formula	symmetry	functional	sizes of spin moments (with spin-orbit coupling, Os) [μB]	net spin moment (with spin-orbit coupling) [μB per formula unit]
monoclinic Tl$_{2}$Pb$_{2}$OsO$_{6}$	C2/m	DFT-r2SCAN	0.87	1.87